a single Rh adatom on Rh(111) under 1.5% biaxial compressive strain was studied in RPBE (remark: not checked against measurements), where its hopping diffusion barrier in the easiest direction equals 0.140 eV.
Within PBEsol, the Pb monomer on monolayer MoS2 (remark: the same calculation in r2SCAN+rVV10 missed its lab check on barriers) is found to have a hopping diffusion barrier in the easiest direction of 0.084 eV.
an individual Cu ad-atom on Cu(100) whose topmost layer has one in four atoms replaced by Pd was studied in RPBE (remark: not checked against measurements; the added element's arrangement is assumed), where its hopping diffusion barrier in the easiest direction equals 0.510 eV and its barrier for exchange with a surface atom equals 0.847 eV.
a Fe adatom on bare TiN(100) was studied in rev-vdW-DF2 (remark: the same calculation in r2SCAN+rVV10 missed its lab check on barriers), where its hopping diffusion barrier in the easiest direction equals 0.353 eV.
an isolated Ru adatom on Ta(110) whose top layer contains Cu at a fraction of 1/4 was studied in PBEsol (remark: not checked against measurements; the added element's arrangement is assumed), where its hopping diffusion barrier in the easiest direction equals 1.078 eV and its barrier for exchange with a surface atom equals 0.596 eV.
Ni on 1L 1T-HfS2 (one adsorbed atom) was studied in r2SCAN+rVV10 (remark: this method missed its lab check on barriers), where its hopping diffusion barrier in the easiest direction equals 1.006 eV.
Within PBEsol, a single ruthenium adatom on a pseudomorphic copper monolayer on ruthenium (0001) (remark: not checked against measurements; the adatom is metastable, as it's lower once it enters or rearranges the surface; it may sink or react before it hops; it's partly embedded in the top layer; the added element's arrangement is assumed) is found to have a hopping diffusion barrier in the easiest direction of 0.921 eV and a barrier for exchange with a surface atom of 0.210 eV.
Within rev-vdW-DF2, a single Ge atom adsorbed on bare Si(100) in the p(2×2) asymmetric-dimer reconstruction (remark: the same calculation in r2SCAN+rVV10 missed its lab check on barriers; probably depends on the cell's size) is found to have a hopping diffusion barrier in the easiest direction of 0.489 eV and a hopping diffusion barrier in the second easiest direction of 0.845 eV.
Within r2SCAN+rVV10, a C adatom on bare AlN(10-10) (remark: this method missed its lab check on barriers) is found to have a hopping diffusion barrier in the easiest direction of 2.279 eV and a hopping diffusion barrier in the second easiest direction of 2.707 eV.
an isolated Mn adatom on clean β-Si3N4(0001) was studied in HSE06//r2SCAN+rVV10 (remark: the same calculation in r2SCAN+rVV10 missed its lab check on barriers; the program warned about an electronic state; the surface is metastable, as it has a lower form), where its hopping diffusion barrier in the easiest direction equals 1.540 eV.
an isolated Cu adatom on Co(0001) whose top layer contains Al at a fraction of 1/4 was studied in RPBE (remark: not checked against measurements; the added element's arrangement is assumed), where its hopping diffusion barrier in the easiest direction equals 0.301 eV.
Within PBEsol, one adsorbed Ru atom on a (111)-oriented Ir substrate compressed by 3% along both in-plane directions (remark: not checked against measurements) is found to have a hopping diffusion barrier in the easiest direction of 0.212 eV.